Simulation summary

Fe$_6$Co (space group C2/m, #12), -1.5% strain along [001], no Poisson relaxation
functional: DFT (PBE)
remark: doubtful
E$_{strain}$: 2.746 meV atom⁻¹

cubic CsO$_4$Cl, +0.8% isotropic strain within the (001) plane
functional: DFT (PBE)
E$_{strain}$: -0.103 meV atom⁻¹
average in-plane stress (tensile positive): 0.170 GPa

RuCo$_5$Ni (space group Cm, #8), -2.4% strain applied along the [010] axis
functional: PET-OMat-S (machine-learned potential)
E$_{strain}$: 5.575 meV atom⁻¹
uniaxial tensile stress (negative in compression): -6.899 GPa

InGa2N3 (space group P63mc), +3% uniaxial strain along [11-20]
functional: GFN1-xTB (tight binding)
E$_{strain}$: 4.501 meV atom⁻¹
uniaxial tensile stress (negative in compression): 3.366 GPa

HgCdSTe (space group R3m), +1.5% biaxial strain in the (10-10) plane, other dimensions held
functional: DFT-LDA
E$_{strain}$: 4.670 meV atom⁻¹
average in-plane stress (tensile positive): 1.700 GPa

Pt3Fe (space group P4/mmm), +2.4% biaxial strain in the (001) plane
functional: MEAM (force field)
E$_{strain}$: 9.951 meV atom⁻¹
average in-plane stress (tensile positive): 4.298 GPa

ordered Ga$_{0.25}$In$_{0.75}$Sb (space group Amm2, #38), +3.6% strain applied along the [010] axis
functional: DFT (PBEsol)
E$_{strain}$: 7.627 meV atom⁻¹
uniaxial tensile stress (negative in compression): 1.974 GPa

MoSeTe, sheet, both in-plane lattice constants changed by +1.5%
functional: DFT (PBEsol)
E$_{strain}$: 5.629 meV atom⁻¹
average in-plane stress σ$_{2D}$ (+ tensile, − compressive): 1.899 N/m

Pd$_2$Ni$_2$GeSi$_3$ (space group Pm, #6), +0.75% strain applied along the [001] axis
functional: MACE-MPA-0 (machine-learned potential)
E$_{strain}$: 0.292 meV atom⁻¹
uniaxial tensile stress (negative in compression): 0.920 GPa

ordered Sn$_{0.25}$Ge$_{0.5625}$Si$_{0.1875}$ (space group P3m1, #156), +3% strain along [0001], no Poisson relaxation
functional: GFN1-xTB (tight binding)
E$_{strain}$: 8.242 meV atom⁻¹
uniaxial tensile stress (negative in compression): 3.203 GPa

Hf2GeSiO8 (space group I-4), -2% biaxial strain in the (100) plane
functional: MACE-MPA-0 (machine-learned potential)
E$_{strain}$: 10.29 meV atom⁻¹
average in-plane stress (tensile positive): -8.330 GPa

TiO$_2$(B), -3% isotropic strain within the (001) plane
functional: DFT-LDA
E$_{strain}$: 26.52 meV atom⁻¹
average in-plane stress (tensile positive): -12.13 GPa

Ta$_2$W$_2$MoN$_5$ (space group P3m1, #156), +0.8% isotropic strain within the (0001) plane
functional: DFT (PBEsol)
E$_{strain}$: 2.701 meV atom⁻¹
average in-plane stress (tensile positive): 5.615 GPa

Al4SbAs3 (space group P-43m), -0.75% biaxial strain in the (001) plane
functional: MACE-MPA-0+D3(BJ) (machine-learned potential)
E$_{strain}$: 0.724 meV atom⁻¹
average in-plane stress (tensile positive): -0.652 GPa

cubic Ag$_2$O (space group Pn$\bar{3}$m, #224), +0.8% isotropic strain within the (001) plane
functional: DFT (PBEsol)
E$_{strain}$: 0.013 meV atom⁻¹
average in-plane stress (tensile positive): 0.033 GPa

Ge$_2$SiN$_4$ (space group Pm, #6), -1% strain applied along the [010] axis
functional: PET-OMAD-S (machine-learned potential)
E$_{strain}$: 1.458 meV atom⁻¹
uniaxial tensile stress (negative in compression): -3.942 GPa